{"formula": "SrCaNi2Ag2Si4", "sg": "#21", "xc": "mBEEF", "formation energy [eV per atom]": -0.3}
{"formula": "CaMg2H6", "sg": "#123", "xc": "DFT (PBEsol)", "theoretical smallest direct gap [eV]": 2.146}
{"formula": "AgAu2TeSe3I", "sg": "Cm", "case": "on the lattice of AgAu2TeSe3Br", "xc": "DFT (r2SCAN)", "mean distance to the nearest neighbour [Å]": 2.547, "mean distance from the I site to its 2 nearest neighbours [Å]": 2.809}
{"formula": "Y2MoWO8", "sg": "#5", "xc": "OFR2", "magnetic moment [μB per atom]": 0.2}
{"formula": "Cd4S2SeTe", "sg": "R3m", "xc": "DFT (PBEsol)", "volume [Å³ per atom]": 28}
{"formula": "orthorhombic barium disilicide", "xc": "DFT (PBEsol)", "remark": "doubtful", "static dielectric constant": 20}
{"formula": "MgPb3Se3Te", "sg": "#160", "xc": "DFT (PBEsol)", "electron effective mass [electron masses]": 0.36}
{"formula": "Cd3HgZn2Te6", "sg": "P3m1", "case": "at 1.5 GPa", "xc": "Stillinger-Weber (force field)", "remark": "without LO-TO splitting", "highest zone-center phonon [cm⁻¹]": 271}
{"formula": "Cs2H2SSe", "sg": "#1", "xc": "DFT (r2SCAN)", "volume [Å³ per atom]": 33}
{"formula": "YLuPAsO8", "sg": "#119", "xc": "DFT (PBEsol)", "elastic Debye temperature [K]": 484.3}
{"formula": "Rb2Na2Mg3ZnAs4", "sg": "#42", "xc": "BLYP", "theoretical band gap [eV]": 0.5}
{"formula": "MgAgGaSe3", "sg": "Cm", "xc": "DFT (PBEsol)", "formation energy [eV per atom]": -0.7}
{"formula": "VCuNi", "sg": "#187", "case": "with the lattice vectors of VPtNi", "xc": "r2SCAN+rVV10", "density of states within about 0.2 eV of the Fermi level [states/eV per atom]": 0.853, "mean Fermi velocity [10⁵ m/s]": 2.966, "spin polarisation near the Fermi level [%]": 14.85}
{"formula": "Sb4GaP4As", "sg": "#44", "xc": "PET-OMat-S (machine-learned potential)", "remark": "without LO-TO splitting", "highest zone-center phonon [cm⁻¹]": 309}
{"formula": "Y3Sc2AlN6", "sg": "#12", "xc": "DD-PBE0", "theoretical band gap [eV]": 1.0}
{"formula": "Mo4CuGa", "sg": "#97", "case": "with the lattice vectors of Ta4CuGa", "xc": "DFT (r2SCAN)", "mean distance to the nearest neighbour [Å]": 2.440, "mean distance from the Mo site to its 15 nearest neighbours [Å]": 3.042}
{"formula": "PbSi5C6", "sg": "#157", "xc": "DFT (PBEsol)", "theoretical band gap [eV]": 2.0}
{"formula": "Pt3In2Cu", "sg": "#164", "xc": "DFT (r2SCAN)", "density [g/cm³]": 14.49, "mean distance to the nearest neighbour [Å]": 2.681, "lattice constant a [Å]": 3.070, "lattice constant c [Å]": 12.34, "mean distance from the In site to its 12 nearest neighbours [Å]": 2.926}
{"formula": "magnesium nitride", "sg": "#194", "xc": "HSE12", "volume [Å³ per atom]": 12}
{"formula": "RuO2", "sg": "P42/mnm", "xc": "DFT (PBEsol)", "resistivity times mean free path, ρλ (along c) [10⁻¹⁶ Ω m²]": 11.07}
{"formula": "Li2GeSSe2", "sg": "Cmc21", "xc": "PET-OMAD-S (machine-learned potential)", "volume [Å³ per atom]": 22}
{"formula": "Zr3InB4", "sg": "#47", "xc": "MACE-MPA-0 (machine-learned potential)", "shear modulus (Hill average) [GPa]": 74.99, "Young's modulus (Hill average) [GPa]": 190.2, "Poisson's ratio (Hill average)": 0.268, "longitudinal speed of sound in a polycrystal [km/s]": 6.013, "transverse speed of sound in a polycrystal [km/s]": 3.383, "elastic Debye temperature [K]": 468.6}
{"formula": "SbO2At", "sg": "Cmcm", "case": "+2% biaxial strain in the (001) plane", "xc": "HSE06+D3(BJ)", "theoretical band gap [eV]": 0.0}
{"formula": "Ge2Si", "sg": "#164", "case": "-0.75% (0001) biaxial strain", "xc": "DFT (r2SCAN)", "strain normal to the (0001) plane [%]": 0.256}
{"formula": "CoNi5", "sg": "P-6m2", "xc": "PBEsol+DMFT", "largest lasting moment of a d shell in the paramagnet [μB]": 1.003, "largest instantaneous moment of a d shell [μB]": 1.683, "mass enhancement of the quasiparticles": 2.309}
{"formula": "LuCo2BGe", "sg": "#107", "case": "with the lattice vectors of LaCo2BGe", "xc": "DFT (PBEsol)", "phonon-limited resistivity at 300 K [μΩ cm]": 31}
{"formula": "SrCdIn", "sg": "#12", "xc": "DFT (r2SCAN)", "phonon-limited resistivity at 300 K [μΩ cm]": 33}
{"formula": "Ba2Mg2Bi2O", "sg": "#194", "xc": "DFT (r2SCAN)", "electron effective mass [electron masses]": 0.29}
{"formula": "LaHfGe", "sg": "#69", "xc": "MACE-MPA-0 (machine-learned potential)", "highest zone-centre vibration of the computed cell [cm⁻¹]": 144.3}
{"formula": "Ti2PtPdGa2", "sg": "#187", "case": "at 12 gigapascals", "xc": "hybrid DFT (HSE06)", "lowest optical phonon at the zone centre (negative if imaginary) [cm⁻¹]": 60.34}
{"formula": "Pb4SnSTe4", "sg": "R-3m", "xc": "hybrid DFT (HSE06)", "theoretical band gap [eV]": 0.7}
{"formula": "RbK3Br4F4", "sg": "#38", "xc": "SevenNet-0 (machine-learned potential)", "volume [Å³ per atom]": 26}